First-principles data

Within PBEsol ΔSCF on r²SCAN+rVV10 geometries, a Si atom (in C6H16NSi; bonded to 2 H and N, and to O of the surface) of reacted SiH3(NiPr2) (split into C6H16NSi (on O) and H (on Si)) on amorphous SiO2 with 4.1 OH per nm² (coverage 0.69 per nm²) (remark: its lab check passed, but had no case like this; one small patch, and a learned potential made the glass; the surface is metastable, as it has a lower form; other products may be lower) is found to have a Si 2p3/2 BE (vs. E_vac of the adsorbate-free surface, one-point calibration to experiment) of 107.39 eV and a Si 2p3/2 BE shift from the substrate signal of -1.20 eV. Within transition-state theory on r²SCAN+rVV10, HfCl4 adsorbed on a full inhibitor layer of (dimethylamino)trimethylsilane (bound by SiMe3(NMe2) + H* → SiC3H9* + C2H7N; 2.5 per nm²), less one molecule per cell, on Ru(0001) surface covered by disordered RuO2 with 3.8 OH/nm² (Ru native-oxide model) (A = 1.57 nm² per cell) (remark: not checked against measurements; one patch of a glass that a learned potential made; with estimated vibrations) is found to have an Arrhenius activation energy of molecular desorption at 250 °C of 2.40 eV, a log₁₀ of the Arrhenius prefactor for desorption of the intact molecule, in s⁻¹, at 250 °C of 18.7, a common logarithm of k_des in s⁻¹ for the molecularly adsorbed species leaving intact at 150 °C of -9.9, a common logarithm of k_des in s⁻¹ for the molecularly adsorbed species leaving intact at 250 °C of -4.4 and a common logarithm of k_des in s⁻¹ for the molecularly adsorbed species leaving intact at 350 °C of -0.7. a free-standing (-101) slab of monoclinic (P21/c) HfO2 with 8 cation layers (double-sided H2O adsorption, 3 per side per 35 Å² cell) was studied in r²SCAN+rVV10 (remark: not checked against measurements; sensitive to the arrangement of H), where its magnitude of the vacuum-level offset between the two faces equals 0.07 eV and its ionisation potential shift relative to the clean slab (measured from the bulk valence band maximum, averaged over the two faces) equals -0.69 eV. Methoxo(methyl)bis(methylcyclopentadienyl)hafnium adsorbed on a full inhibitor layer of acetic acid (bound by AcOH → C2H3O2* + ½ H2; 7.6 per nm²), less one molecule per cell, on bare (0001) face of ruthenium (1.57 nm² supercell, gas pressure 10 Pa) was studied in transition-state theory on r²SCAN+rVV10 (remark: not checked against measurements; with estimated vibrations), where its log10 θeq of the intact molecule at 250 °C, neglecting reactions equals -9.8. An O atom (in C2H4O; bonded to C, and to Si of the surface; accepting an H bond from N) of reacted MeCHO (turned into C2H6NO (with NH2 from the slab, on Si)) on (0001)-oriented β-Si3N4 with surface concentrations of 6.0 × 10¹⁴ NH2/cm² and 6.0 × 10¹⁴ NH/cm² (at a coverage of 0.67/nm²) was studied in PBEsol ΔSCF on r²SCAN+rVV10 geometries (remark: its lab check passed, but had no case like this; other products may be lower), where its O 1s BE (vs. E_vac of the adsorbate-free surface, one-point calibration to experiment) equals 535.42 eV. Within RPBE, F occupying an interstitial site at the coincidence-site-lattice (CSL) interface of tetragonal MoSi2(110) and WC-structured TaN(0001) with Ta termination (Γ = 1/0.71 atoms/nm², 4:9 interface supercell, twisted by 0.1°, TaN lattice strained 2.8% and 2.5%) (remark: not checked against measurements; an idealized interface, with no sites tried inside the TaN) is found to have an energy of the solute at its most stable segregation site minus that at an interstitial site in bulk MoSi2 of -3.80 eV. gaseous Sn(acac)2 (name: bis(acetylacetonato)tin) was studied in ωB97M-V without VV10//ωB97X-D3(BJ) (remark: not checked against measurements), where its static electronic polarizability (αxx + αyy + αzz)/3 equals 26.2 Å3. Within r²SCAN-D4//ωB97X-D3(BJ), gaseous MoSF2 (name: difluorosulfidomolybdenum) (remark: not checked against measurements) is found to have an ionization energy without geometry relaxation of 9.20 eV, an adiabatic ionization potential of 8.82 eV, a vertical electron affinity EA_v of 1.66 eV, an adiabatic electron affinity Eea of 2.04 eV and an anion VDE of 2.22 eV. Within r2SCAN, H interstitial in a monoclinic ZrO2(010) stack sandwiched between TiN(001) electrodes, with 5.5 more O atoms per nm² (m-ZrO2, interface 1, distance to outer electrode plane 7.6 Å, defect density 9.2×10¹³/cm²) (remark: one site in one model) is found to have a charge state adopted at the electrode's Fermi energy of 1 e, a Bader electrons gained by the electrode from the defect of 0.37, a Q_Bader(H) of 0.59 e and a nearest-neighbor distance of the H atom, to O of 0.970 Å. the aqueous cleavage of the Al-O bond of Al(OH)2(H2O)-OSi(OH)3 (a cluster model of a silicate of Al) by acid hydrolysis with H3O⁺ (microsolvated by 3 additional H2O, c(etchant) = 1 mol/L, bond hydrolysis) was studied in PBE0-D3(BJ)/SMD//B3LYP-D4 (remark: this method missed its lab check; the metal has fewer neighbors than in many solids, so may react far more easily than its film; the metal may hold too few waters; ωB97M-V's barriers on metals are below measured ones; forms with a further bridge, which can be much lower, were left out), where its ΔG‡ at 25 °C (maximum rise in G from the reactants or any prior minimum) equals 36.0 kJ/mol and its decadic logarithm of the Eyring–Polanyi rate per bond in s⁻¹ at 25 °C with etchant at 1 mol dm⁻³ equals 6.5. The reaction Ru(tmm)(CO)3 → Ru(tmm)(CO)2* + CO* (Ru(tmm)(CO)3 = tricarbonyl(trimethylenemethane)ruthenium) at a full inhibitor layer of 1-hexyne (bound by BuCCH → C6H9* + ½ H2; 6.1 per nm²), less one molecule per cell, on bare (111) face of copper (1.48 nm² supercell, gas pressure 10 Pa) was studied in transition-state theory on rev-vdW-DF2//r²SCAN+rVV10 (remark: not checked against measurements; from a constrained structure, not a true saddle; the inhibitors move aside, over an unknown barrier; the product can fall back, so it assumes a further step that takes 1 s; the top may be a constrained point on the way into the layer; with estimated vibrations), where its log10 of net reaction events per site per second at 150 °C, disregarding competing reactions equals -23.4, its log10 of net reaction events per site per second at 250 °C, disregarding competing reactions equals -19.4 and its log10 of net reaction events per site per second at 350 °C, disregarding competing reactions equals -17.9. A Ga atom (bonded to 4 O; 3.55 Å from the defect) at an O vacancy holding one H (charge +1; as H on metal; the missing O was bonded to 1 In, 1 Ga and 2 Zn; nearest metals In at 2.0 Å, Zn at 2.3 Å, Zn at 2.4 Å, Ga at 2.7 Å and Zn at 3.5 Å) in amorphous InGaZnO_x (In/Ga/Zn molar ratio 1/1/2) was studied in r2SCAN (remark: such values missed their lab check; a learned potential made the glass; includes a lasting rearrangement of the glass), where its ⁷¹Ga quadrupole coupling constant (C_Q) equals 12.0 MHz and its asymmetry parameter η of the electric field gradient tensor equals 0.83.